Computed values

formula & system & method & remark & result \\
\hline
amorphous In-Zn oxide (In:Zn = 1:5) & O atom (neighbours Zn at 2.01 Å (which has 4 O), Zn at 2.01 Å (4 O), In at 2.16 Å (5 O), In at 2.27 Å (6 O)), defect-free, quenched sample 1, 1 eV broadening, energy scale calibrated to ZnO's measured peak & r²SCAN with a full core hole & such values missed their lab check; a learned potential made the glass & X-ray absorption onset E_onset at the O K edge (0.25 Mb criterion) 531.69 eV; spectral centroid E_c of the oxygen K-edge absorption in the range 528 to 548 eV 538.25 eV; O K-edge NEXAFS peak position (1st of 2) 533.8 eV; O K-edge absorption peak energy (2nd of 2 peaks) 536.9 eV \\
amorphous Ga-Zn-O with Ga:Zn = 5:1 & O atom (neighbours Ga at 1.83 Å (which has 4 O), Ga at 1.87 Å (4 O), Ga at 1.99 Å (5 O)), defect-free, melt-quenched sample 4, broadened by 1 eV, energy scale aligned to the experimental peak of ZnO & LAK with a full core hole on r²SCAN geometries & such values missed their lab check; a learned potential made the glass & X-ray absorption onset E_onset at the O K edge (0.25 Mb criterion) 532.58 eV; spectral centroid E_c of the oxygen K-edge absorption in the range 528 to 548 eV 538.92 eV; O K-edge NEXAFS peak position (1st of 5) 534.4 eV; O K-edge absorption peak energy (2nd of 5 peaks) 536.0 eV; O K-edge photoabsorption peak location (no. 3 of 5) 539.1 eV; photon energy of the 4th of 5 absorption maxima at the oxygen K edge 540.4 eV \\
amorphous In-Zn-O with In:Zn = 1:2 & O atom (neighbours Zn at 2.00 Å (which has 4 O), In at 2.09 Å (5 O), In at 2.21 Å (6 O), Zn at 2.33 Å (5 O)), defect-free, melt-quenched sample 1, broadened by 1 eV, energy scale aligned to the experimental peak of ZnO & r²SCAN with a full core hole & such values missed their lab check; a learned potential made the glass & X-ray absorption onset E_onset at the O K edge (0.25 Mb criterion) 531.35 eV; spectral centroid E_c of the oxygen K-edge absorption in the range 528 to 548 eV 538.34 eV; O K-edge NEXAFS peak position (1st of 4) 533.2 eV; O K-edge absorption peak energy (2nd of 4 peaks) 537.5 eV; O K-edge photoabsorption peak location (no. 3 of 4) 539.9 eV; photon energy of the 4th of 4 absorption maxima at the oxygen K edge 545.9 eV \\
amorphous In-Zn-O with In:Zn = 2:1 & O atom (neighbours Zn at 2.05 Å (which has 4 O), In at 2.05 Å (5 O), Zn at 2.07 Å (4 O), In at 2.28 Å (5 O); 2.5 Å from the defect) at an O vacancy (charge +2; the missing O was bonded to 1 In and 3 Zn; nearest metals Zn at 2.0 Å, Zn at 2.0 Å, Zn at 2.3 Å, In at 2.7 Å and In at 3.3 Å), 1 eV line broadening, absolute energy scale set by the measured peak of ZnO & r²SCAN with half a core hole & such values missed their lab check; a learned potential made the glass & X-ray absorption onset E_onset at the O K edge (0.25 Mb criterion) 531.05 eV; spectral centroid E_c of the oxygen K-edge absorption in the range 528 to 548 eV 538.31 eV; O K-edge NEXAFS peak position (1st of 4) 533.7 eV; O K-edge absorption peak energy (2nd of 4 peaks) 535.7 eV; O K-edge photoabsorption peak location (no. 3 of 4) 537.1 eV; photon energy of the 4th of 4 absorption maxima at the oxygen K edge 544.0 eV \\
amorphous Ga-Zn-O with Ga:Zn = 1:1 & O atom (neighbours Ga at 1.85 Å (which has 4 O), Ga at 1.91 Å (4 O), Zn at 2.11 Å (4 O); 1.55 Å from the defect) at an O vacancy (charge +2; the missing O was bonded to 2 Ga and 2 Zn; nearest metals Ga at 1.8 Å, Ga at 2.0 Å, Zn at 2.1 Å, Zn at 2.6 Å and Zn at 3.4 Å), 1 eV line broadening, absolute energy scale set by the measured peak of ZnO & LAK with a full core hole on r²SCAN geometries & such values missed their lab check; a learned potential made the glass & X-ray absorption onset E_onset at the O K edge (0.25 Mb criterion) 532.35 eV; spectral centroid E_c of the oxygen K-edge absorption in the range 528 to 548 eV 538.29 eV; O K-edge NEXAFS peak position (1st of 2) 534.0 eV; O K-edge absorption peak energy (2nd of 2 peaks) 542.0 eV \\
a-In–Ga–Zn–O with cation ratio In:Ga:Zn = 1:4:1 & O atom (neighbours Ga at 1.87 Å (which has 4 O), Ga at 1.92 Å (5 O), Ga at 1.94 Å (4 O), In at 2.62 Å (6 O)), defect-free, melt-quenched sample 2, broadened by 1 eV, energy scale aligned to the experimental peak of ZnO & r²SCAN with a full core hole & such values missed their lab check; a learned potential made the glass & X-ray absorption onset E_onset at the O K edge (0.25 Mb criterion) 533.31 eV; spectral centroid E_c of the oxygen K-edge absorption in the range 528 to 548 eV 538.61 eV; O K-edge NEXAFS peak position (1st of 2) 535.0 eV; O K-edge absorption peak energy (2nd of 2 peaks) 537.6 eV \\
amorphous In-Ga oxide (In:Ga = 1:1) & O atom (neighbours Ga at 1.82 Å (which has 4 O), Ga at 1.86 Å (4 O), In at 2.15 Å (6 O)), defect-free, quenched sample 5, 1 eV broadening, energy scale calibrated to ZnO's measured peak & r²SCAN with half a core hole & such values missed their lab check; a learned potential made the glass & X-ray absorption onset E_onset at the O K edge (0.25 Mb criterion) 532.50 eV; spectral centroid E_c of the oxygen K-edge absorption in the range 528 to 548 eV 539.26 eV; O K-edge NEXAFS peak position (1st of 2) 536.4 eV; O K-edge absorption peak energy (2nd of 2 peaks) 540.2 eV \\
amorphous Ga-Zn-O with Ga:Zn = 1:2 & O atom (neighbours Ga at 1.89 Å (which has 4 O), Ga at 1.92 Å (4 O), Zn at 2.07 Å (4 O), Zn at 2.25 Å (4 O)), defect-free, melt-quenched sample 2, broadened by 1 eV, energy scale aligned to the experimental peak of ZnO & LAK with a full core hole on r²SCAN geometries & such values missed their lab check; a learned potential made the glass & X-ray absorption onset E_onset at the O K edge (0.25 Mb criterion) 532.78 eV; spectral centroid E_c of the oxygen K-edge absorption in the range 528 to 548 eV 538.55 eV; O K-edge NEXAFS peak position (1st of 3) 534.7 eV; O K-edge absorption peak energy (2nd of 3 peaks) 538.0 eV; O K-edge photoabsorption peak location (no. 3 of 3) 545.7 eV \\
amorphous In2O3 & O atom (neighbours In at 2.01 Å (which has 5 O), In at 2.08 Å (5 O), In at 2.09 Å (5 O); 2.44 Å from the defect) at an O vacancy (charge +2; the missing O was bonded to 3 In; nearest metals In at 2.1 Å, In at 2.2 Å, In at 2.4 Å, In at 2.8 Å and In at 3.3 Å), 1 eV line broadening, absolute energy scale set by the measured peak of ZnO & LAK with a full core hole on r²SCAN geometries & such values missed their lab check; a learned potential made the glass & X-ray absorption onset E_onset at the O K edge (0.25 Mb criterion) 531.04 eV; spectral centroid E_c of the oxygen K-edge absorption in the range 528 to 548 eV 538.14 eV; O K-edge NEXAFS peak position (1st of 3) 532.3 eV; O K-edge absorption peak energy (2nd of 3 peaks) 535.6 eV; O K-edge photoabsorption peak location (no. 3 of 3) 538.5 eV \\
amorphous Ga-Zn-O with Ga:Zn = 2:1 & O atom (neighbours Ga at 1.81 Å (which has 4 O), Zn at 1.84 Å (4 O), Zn at 1.95 Å (4 O)), defect-free, melt-quenched sample 5, broadened by 1 eV, energy scale aligned to the experimental peak of ZnO & LAK with a full core hole on r²SCAN geometries & such values missed their lab check; a learned potential made the glass & X-ray absorption onset E_onset at the O K edge (0.25 Mb criterion) 532.45 eV; spectral centroid E_c of the oxygen K-edge absorption in the range 528 to 548 eV 538.68 eV; O K-edge NEXAFS peak position (1st of 3) 535.4 eV; O K-edge absorption peak energy (2nd of 3 peaks) 541.3 eV; O K-edge photoabsorption peak location (no. 3 of 3) 543.7 eV \\
amorphous InGaZnO4 cooled from the melt at 270 K/ps & O atom (neighbours In at 2.05 Å (which has 5 O), In at 2.08 Å (6 O), In at 2.12 Å (6 O); 3.73 Å from the defect) at an O vacancy (charge 0; the missing O was bonded to 2 In and 1 Ga; nearest metals Ga at 1.1 Å, In at 2.0 Å, In at 3.0 Å, Zn at 3.2 Å and In at 3.6 Å), 1 eV line broadening, absolute energy scale set by the measured peak of ZnO & r²SCAN with half a core hole & such values missed their lab check; a learned potential made the glass; includes a lasting rearrangement of the glass & X-ray absorption onset E_onset at the O K edge (0.25 Mb criterion) 530.90 eV; spectral centroid E_c of the oxygen K-edge absorption in the range 528 to 548 eV 538.53 eV; O K-edge NEXAFS peak position (1st of 3) 532.7 eV; O K-edge absorption peak energy (2nd of 3 peaks) 538.2 eV; O K-edge photoabsorption peak location (no. 3 of 3) 539.9 eV \\
a-In–Ga–Zn–O with cation ratio In:Ga:Zn = 10:1:1 & O atom (neighbours Zn at 1.92 Å (which has 4 O), In at 2.06 Å (5 O), In at 2.14 Å (6 O)), no defects, quench no. 3, restructured to lower energy, spectral broadening 1 eV, energy calibration based on the experimental peak position of ZnO & r²SCAN with half a core hole & such values missed their lab check; a learned potential made the glass & X-ray absorption onset E_onset at the O K edge (0.25 Mb criterion) 531.50 eV; spectral centroid E_c of the oxygen K-edge absorption in the range 528 to 548 eV 538.66 eV; O K-edge NEXAFS peak position (1st of 3) 533.5 eV; O K-edge absorption peak energy (2nd of 3 peaks) 539.3 eV; O K-edge photoabsorption peak location (no. 3 of 3) 546.2 eV \\
amorphous Ga2O3 & O atom (neighbours Ga at 1.83 Å (which has 4 O), Ga at 1.93 Å (5 O), Ga at 1.97 Å (4 O); 3.03 Å from the defect) at an O vacancy (charge 0; the missing O was bonded to 3 Ga; nearest metals Ga at 1.4 Å, Ga at 1.7 Å, Ga at 2.3 Å, Ga at 3.3 Å and Ga at 3.4 Å), 1 eV line broadening, absolute energy scale set by the measured peak of ZnO & r²SCAN with half a core hole & such values missed their lab check; a learned potential made the glass; includes a lasting rearrangement of the glass & X-ray absorption onset E_onset at the O K edge (0.25 Mb criterion) 532.68 eV; spectral centroid E_c of the oxygen K-edge absorption in the range 528 to 548 eV 539.24 eV; O K-edge NEXAFS peak energy (sole peak) 538.4 eV \\
amorphous In-Ga-Zn oxide (In:Ga:Zn = 2:1:2) & random O atom, defect-free & r²SCAN with a full core hole & such values missed their lab check; a learned potential made the glass & onset energy E_onset of the O K absorption edge at 0.25 Mb (average of 56 site values, 1 eV broadening, calibrated against the measured ZnO peak) 531.96 eV; lowest O K-edge XAS onset energy among 56 sites (at a cross section of 0.25 Mb, broadened by 1 eV, aligned to the experimental ZnO peak) 530.97 eV; maximum O K-edge absorption onset over 56 sites (cross-section threshold 0.25 Mb, 1 eV broadening, calibrated to the measured ZnO peak) 533.01 eV; 1σ(E_onset) for O K-edge absorption over 56 sites 0.51 eV; average O K-edge XAS onset for the 5 atoms with 2 Ga and 1 Zn nearest neighbors (σ_abs = 0.25 Mb, 1 eV broadening, calibrated against the measured peak of ZnO) 532.60 eV \\
a-In–Ga–Zn–O with cation ratio In:Ga:Zn = 2:1:3 & O atom (neighbours Ga at 1.88 Å (which has 5 O), In at 2.19 Å (6 O), In at 2.22 Å (6 O), In at 2.29 Å (6 O)), defect-free, melt-quenched sample 5, broadened by 1 eV, energy scale aligned to the experimental peak of ZnO & r²SCAN with a full core hole & such values missed their lab check; a learned potential made the glass & X-ray absorption onset E_onset at the O K edge (0.25 Mb criterion) 532.05 eV; spectral centroid E_c of the oxygen K-edge absorption in the range 528 to 548 eV 538.58 eV; O K-edge NEXAFS peak position (1st of 2) 533.8 eV; O K-edge absorption peak energy (2nd of 2 peaks) 539.6 eV \\
amorphous In-Ga-O with In:Ga = 2:1 & O atom (neighbours Ga at 1.85 Å (which has 4 O), In at 2.19 Å (5 O), In at 2.20 Å (6 O), In at 2.39 Å (6 O); 2.52 Å from the defect) at an O vacancy (charge +2; the missing O was bonded to 3 In; nearest metals In at 1.8 Å, In at 2.1 Å, In at 2.5 Å, In at 3.3 Å and Ga at 3.3 Å), 1 eV line broadening, absolute energy scale set by the measured peak of ZnO & r²SCAN with half a core hole & such values missed their lab check; a learned potential made the glass; includes a lasting rearrangement of the glass & X-ray absorption onset E_onset at the O K edge (0.25 Mb criterion) 531.94 eV; spectral centroid E_c of the oxygen K-edge absorption in the range 528 to 548 eV 538.71 eV; O K-edge NEXAFS peak position (1st of 4) 533.6 eV; O K-edge absorption peak energy (2nd of 4 peaks) 538.6 eV; O K-edge photoabsorption peak location (no. 3 of 4) 541.5 eV; photon energy of the 4th of 4 absorption maxima at the oxygen K edge 545.4 eV \\
amorphous In-Ga-Zn oxide (In:Ga:Zn = 2:3:1) & O atom (neighbours Ga at 1.84 Å (which has 5 O), Ga at 1.87 Å (4 O)), defect-free, quenched sample 5, 1 eV broadening, energy scale calibrated to ZnO's measured peak & LAK with a full core hole on r²SCAN geometries & such values missed their lab check; a learned potential made the glass & X-ray absorption onset E_onset at the O K edge (0.25 Mb criterion) 531.91 eV; spectral centroid E_c of the oxygen K-edge absorption in the range 528 to 548 eV 538.32 eV; O K-edge NEXAFS peak position (1st of 3) 534.3 eV; O K-edge absorption peak energy (2nd of 3 peaks) 536.8 eV; O K-edge photoabsorption peak location (no. 3 of 3) 542.1 eV \\
a-In–Ga–Zn–O with cation ratio In:Ga:Zn = 1:3:2 & O atom (neighbours Ga at 1.93 Å (which has 3 O), Ga at 1.97 Å (4 O), Zn at 2.10 Å (5 O), In at 2.27 Å (5 O); 2.87 Å from the defect) at an O vacancy (charge 0; the missing O was bonded to 2 Ga and 1 Zn; nearest metals Ga at 1.5 Å, Ga at 1.5 Å, Zn at 2.0 Å, Ga at 2.9 Å and Zn at 3.5 Å), 1 eV line broadening, absolute energy scale set by the measured peak of ZnO & r²SCAN with half a core hole & such values missed their lab check; a learned potential made the glass & X-ray absorption onset E_onset at the O K edge (0.25 Mb criterion) 531.92 eV; spectral centroid E_c of the oxygen K-edge absorption in the range 528 to 548 eV 538.61 eV; O K-edge NEXAFS peak position (1st of 3) 534.4 eV; O K-edge absorption peak energy (2nd of 3 peaks) 536.9 eV; O K-edge photoabsorption peak location (no. 3 of 3) 538.7 eV \\
a-In–Ga–Zn–O with cation ratio In:Ga:Zn = 5:1:3 & O atom (neighbours Ga at 1.90 Å (which has 4 O), Zn at 1.91 Å (4 O), In at 2.13 Å (6 O), Ga at 2.25 Å (5 O)), defect-free, melt-quenched sample 6, broadened by 1 eV, energy scale aligned to the experimental peak of ZnO & LAK with a full core hole on r²SCAN geometries & such values missed their lab check; a learned potential made the glass & X-ray absorption onset E_onset at the O K edge (0.25 Mb criterion) 532.56 eV; spectral centroid E_c of the oxygen K-edge absorption in the range 528 to 548 eV 538.62 eV; O K-edge NEXAFS peak position (1st of 2) 534.5 eV; O K-edge absorption peak energy (2nd of 2 peaks) 537.4 eV \\
a-In–Ga–Zn–O with cation ratio In:Ga:Zn = 1:3:6 & O atom (neighbours Ga at 1.85 Å (which has 4 O), Zn at 1.90 Å (4 O), Zn at 1.91 Å (4 O)), defect-free, melt-quenched sample 6, broadened by 1 eV, energy scale aligned to the experimental peak of ZnO & r²SCAN with half a core hole & such values missed their lab check; a learned potential made the glass & X-ray absorption onset E_onset at the O K edge (0.25 Mb criterion) 531.95 eV; spectral centroid E_c of the oxygen K-edge absorption in the range 528 to 548 eV 539.00 eV; O K-edge NEXAFS peak position (1st of 3) 537.0 eV; O K-edge absorption peak energy (2nd of 3 peaks) 540.5 eV; O K-edge photoabsorption peak location (no. 3 of 3) 546.3 eV \\
amorphous In-Zn oxide (In:Zn = 5:1) & O atom (of a hydroxyl; neighbours Zn at 2.17 Å (which has 5 O), In at 2.19 Å (5 O), In at 2.34 Å (6 O); H at 0.969 Å; 0.97 Å from the defect) at interstitial H (charge +1; as a hydroxyl; nearest metals Zn at 2.5 Å, In at 2.6 Å, In at 2.6 Å, In at 3.0 Å and Zn at 3.2 Å), 1 eV broadening, energy scale calibrated to ZnO's measured peak & r²SCAN with a full core hole & such values missed their lab check; a learned potential made the glass & X-ray absorption onset E_onset at the O K edge (0.25 Mb criterion) 533.05 eV; spectral centroid E_c of the oxygen K-edge absorption in the range 528 to 548 eV 538.74 eV; O K-edge NEXAFS peak position (1st of 3) 535.0 eV; O K-edge absorption peak energy (2nd of 3 peaks) 536.7 eV; O K-edge photoabsorption peak location (no. 3 of 3) 540.4 eV \\
amorphous In-Zn-O with In:Zn = 1:3 & O atom (neighbours Zn at 1.87 Å (which has 3 O), Zn at 2.02 Å (4 O), Zn at 2.08 Å (4 O), In at 2.26 Å (5 O); 1.49 Å from the defect) at an O vacancy (charge +2; the missing O was bonded to 1 In and 3 Zn; nearest metals Zn at 2.1 Å, Zn at 2.1 Å, In at 2.5 Å, Zn at 2.8 Å and In at 3.3 Å), 1 eV line broadening, absolute energy scale set by the measured peak of ZnO & r²SCAN with a full core hole & such values missed their lab check; a learned potential made the glass & X-ray absorption onset E_onset at the O K edge (0.25 Mb criterion) 532.10 eV; spectral centroid E_c of the oxygen K-edge absorption in the range 528 to 548 eV 538.47 eV; O K-edge NEXAFS peak position (1st of 4) 533.7 eV; O K-edge absorption peak energy (2nd of 4 peaks) 536.3 eV; O K-edge photoabsorption peak location (no. 3 of 4) 540.5 eV; photon energy of the 4th of 4 absorption maxima at the oxygen K edge 544.2 eV \\
a-In–Ga–Zn–O with cation ratio In:Ga:Zn = 1:2:1 & O atom (neighbours Zn at 1.99 Å (which has 4 O), In at 2.16 Å (6 O), Ga at 2.18 Å (5 O), In at 2.23 Å (6 O)), defect-free, melt-quenched sample 5, broadened by 1 eV, energy scale aligned to the experimental peak of ZnO & r²SCAN with half a core hole & such values missed their lab check; a learned potential made the glass & X-ray absorption onset E_onset at the O K edge (0.25 Mb criterion) 531.66 eV; spectral centroid E_c of the oxygen K-edge absorption in the range 528 to 548 eV 538.37 eV; O K-edge NEXAFS peak position (1st of 3) 534.1 eV; O K-edge absorption peak energy (2nd of 3 peaks) 538.5 eV; O K-edge photoabsorption peak location (no. 3 of 3) 539.8 eV \\
amorphous In-Zn-O with In:Zn = 1:1 & O atom (neighbours Zn at 1.86 Å (which has 4 O), Zn at 2.00 Å (4 O), Zn at 2.02 Å (5 O), In at 2.09 Å (5 O)), defect-free, melt-quenched sample 6, broadened by 1 eV, energy scale aligned to the experimental peak of ZnO & r²SCAN with a full core hole & such values missed their lab check; a learned potential made the glass & X-ray absorption onset E_onset at the O K edge (0.25 Mb criterion) 531.56 eV; spectral centroid E_c of the oxygen K-edge absorption in the range 528 to 548 eV 538.84 eV; O K-edge NEXAFS peak position (1st of 2) 535.6 eV; O K-edge absorption peak energy (2nd of 2 peaks) 540.0 eV \\
a-In–Ga–Zn–O with cation ratio In:Ga:Zn = 2:2:1 & O atom (neighbours Ga at 1.88 Å (which has 4 O), Ga at 1.90 Å (4 O), In at 2.12 Å (6 O)), defect-free, melt-quenched sample 7, broadened by 1 eV, energy scale aligned to the experimental peak of ZnO & r²SCAN with half a core hole & such values missed their lab check; a learned potential made the glass & X-ray absorption onset E_onset at the O K edge (0.25 Mb criterion) 532.60 eV; spectral centroid E_c of the oxygen K-edge absorption in the range 528 to 548 eV 538.82 eV; O K-edge NEXAFS peak position (1st of 3) 534.6 eV; O K-edge absorption peak energy (2nd of 3 peaks) 538.3 eV; O K-edge photoabsorption peak location (no. 3 of 3) 543.1 eV \\
a-In–Ga–Zn–O with cation ratio In:Ga:Zn = 3:1:1 & O atom (neighbours Zn at 1.96 Å (which has 3 O), Ga at 1.97 Å (5 O), In at 2.26 Å (6 O), In at 2.28 Å (5 O)), defect-free, melt-quenched sample 8, broadened by 1 eV, energy scale aligned to the experimental peak of ZnO & r²SCAN with half a core hole & such values missed their lab check; a learned potential made the glass & X-ray absorption onset E_onset at the O K edge (0.25 Mb criterion) 531.82 eV; spectral centroid E_c of the oxygen K-edge absorption in the range 528 to 548 eV 538.61 eV; O K-edge NEXAFS peak position (1st of 3) 534.3 eV; O K-edge absorption peak energy (2nd of 3 peaks) 539.2 eV; O K-edge photoabsorption peak location (no. 3 of 3) 547.2 eV \\
amorphous In-Ga-Zn oxide (In:Ga:Zn = 1:1:2) & O atom (neighbours Zn at 1.89 Å (which has 4 O), Zn at 2.04 Å (5 O), Zn at 2.09 Å (4 O), Zn at 2.10 Å (4 O)), defect-free, quenched sample 6, 1 eV broadening, energy scale calibrated to ZnO's measured peak & LAK with a full core hole on r²SCAN geometries & such values missed their lab check; a learned potential made the glass & X-ray absorption onset E_onset at the O K edge (0.25 Mb criterion) 531.92 eV; spectral centroid E_c of the oxygen K-edge absorption in the range 528 to 548 eV 538.24 eV; O K-edge NEXAFS peak position (1st of 3) 534.0 eV; O K-edge absorption peak energy (2nd of 3 peaks) 535.3 eV; O K-edge photoabsorption peak location (no. 3 of 3) 547.2 eV \\
amorphous In-Ga-O with In:Ga = 1:2 & O atom (neighbours Ga at 1.84 Å (which has 4 O), Ga at 1.88 Å (4 O), Ga at 2.00 Å (6 O)), defect-free, melt-quenched sample 8, broadened by 1 eV, energy scale aligned to the experimental peak of ZnO & r²SCAN with a full core hole & such values missed their lab check; a learned potential made the glass & X-ray absorption onset E_onset at the O K edge (0.25 Mb criterion) 532.93 eV; spectral centroid E_c of the oxygen K-edge absorption in the range 528 to 548 eV 538.69 eV; O K-edge NEXAFS peak position (1st of 2) 535.3 eV; O K-edge absorption peak energy (2nd of 2 peaks) 539.8 eV \\
amorphous In-Ga oxide (In:Ga = 1:5) & O atom (of a hydroxyl; neighbours Ga at 1.87 Å (which has 5 O), In at 2.19 Å (5 O); H at 0.978 Å; 0.98 Å from the defect) at interstitial H (charge +1; as a hydroxyl; nearest metals Ga at 2.4 Å, Ga at 2.5 Å, In at 2.7 Å, Ga at 2.8 Å and Ga at 3.0 Å), 1 eV broadening, energy scale calibrated to ZnO's measured peak & r²SCAN with half a core hole & such values missed their lab check; a learned potential made the glass & X-ray absorption onset E_onset at the O K edge (0.25 Mb criterion) 534.15 eV; spectral centroid E_c of the oxygen K-edge absorption in the range 528 to 548 eV 540.13 eV; O K-edge NEXAFS peak energy (sole peak) 539.7 eV \\
a-In–Ga–Zn–O with cation ratio In:Ga:Zn = 4:1:1 & O atom (neighbours Zn at 1.93 Å (which has 4 O), In at 2.11 Å (6 O), In at 2.15 Å (5 O), In at 2.53 Å (4 O); 3.1 Å from the defect) at an O vacancy (charge 0; the missing O was bonded to 4 In; nearest metals In at 1.8 Å, In at 2.1 Å, In at 2.2 Å, In at 2.8 Å and In at 3.5 Å), 1 eV line broadening, absolute energy scale set by the measured peak of ZnO & r²SCAN with a full core hole & such values missed their lab check; a learned potential made the glass; includes a lasting rearrangement of the glass & X-ray absorption onset E_onset at the O K edge (0.25 Mb criterion) 531.18 eV; spectral centroid E_c of the oxygen K-edge absorption in the range 528 to 548 eV 538.15 eV; O K-edge NEXAFS peak position (1st of 4) 532.9 eV; O K-edge absorption peak energy (2nd of 4 peaks) 535.6 eV; O K-edge photoabsorption peak location (no. 3 of 4) 538.8 eV; photon energy of the 4th of 4 absorption maxima at the oxygen K edge 544.9 eV \\